First-principles data

compound	case	functional	remark	C_Q(¹⁷O) [MHz]
a-InGaZnO$_4$ cooled at a rate of 270 × 10¹² K/s	O atom (bonded to 1 In, 1 Ga and 1 Zn; to 1 In, 2 Ga and 1 Zn without the defect; 3.14 Å from the defect) at an O vacancy (charge +2; the missing O was bonded to 1 In and 2 Zn; nearest metals Zn at 1.9 Å, Zn at 2.3 Å, In at 2.4 Å, Zn at 3.3 Å and In at 3.3 Å)	HSE06 on r2SCAN geometries	such values missed their lab check; a learned potential made the glass	3.19